[PET-MAD-S 1.6 (machine-learned potential)] Y2Al3S6 (space group C2) (remark: doubtful: the cell and its end members may not have kept one structure): energy of mixing from Al5S6 and Y5S6 in the C2/m structure = 68.17 meV/atom
[PBEsol] monoclinic Bi2ZnF8 (space group C2/m, No. 12), F-site O (next to 1 Bi and 1 Zn), site fraction 1/32: net spin moment of the cell = 1 μB, largest spin moment on one atom = 0.777 μB
[r²SCAN] cubic W3V (space group Fm-3m, No. 225), (110) slab, t_film = 4.4 Å: calculated band gap = 0.00 eV
[PBEsol] NaAu3TiTe4 (space group P-43m) (remark: doubtful): mean electronic relative permittivity = 10.62, long-wavelength refractive index (mean over directions) = 3.259
[HSE06] CsOsF6 (space group R-3m): largest spin moment on one atom = 1.487 μB, median energy of the optical transitions = 11.73 eV
[PBEsol] LaPdAuGe2, (100) film, about 9 Å thick (on the ordered crystal's own axes), with Cu for the outermost Au: mean distance to the nearest neighbour = 2.609 Å, height between the outermost atoms = 6.792 Å, distance from a replaced site to the nearest atom of the rest of the film = 2.458 Å
[r²SCAN] tetragonal NbTi (space group P4/nmm, No. 129), (110) slab, t_film = 4.6 Å: surface energy = 1.98 J/m²
[PBEsol] monoclinic CdMgSSe (space group Cm, No. 8), Mg-site Na (next to 1 S and 3 Se), site fraction 1/8: substitution energy = 2.12 eV
[vdW-DF2] monoclinic SiSn (space group P2/m, No. 10), neutral Sn self-interstitial, supercell of 24 atoms: density of states within about 0.4 eV of the Fermi level = 0.368 states/eV per atom
[PBEsol] BeSeO (space group P213) (remark: doubtful: the cell and its end members may not have kept one structure): energy of mixing from BeO2 and BeSe2 in the Pa-3 structure = 161.7 meV/atom
[HSE06+D3(BJ)] monoclinic Mo2NbSSe5 (space group Cm, No. 8) (remark: doubtful: it includes the strain energy of another functional's geometry): formation energy = -0.85 eV per atom
[LDA] tetragonal NiSrSi3 (space group I4mm, No. 107), (100) slab, t_film = 8.3 Å (remark: doubtful): density of states within about 0.2 eV of the Fermi level = 0.428 states/eV per atom
[PBEsol] C15 Ir2Yb, neutral Ir vacancy defect, supercell of 24 atoms: density of states within about 0.4 eV of the Fermi level = 0.879 states/eV per atom
[r2SCAN+SOC] AgCu2Al4 (space group R-3m): density of states within about 0.4 eV of the Fermi level = 0.274 states/eV per atom
[r²SCAN] ZrCuGe (space group P4/nmm), (001) surface, 6.7 Å film: mean distance to the nearest neighbour = 2.681 Å, distance between the film's outermost nuclei = 3.944 Å, shortest distance between two atoms = 2.672 Å
[N12] trigonal BiPtRaO6 (space group P312, No. 149), neutral O self-interstitial, supercell size: 27 atoms, reference: pure elements (remark: doubtful: it includes the strain energy of another functional's geometry): formation energy = 2.96 eV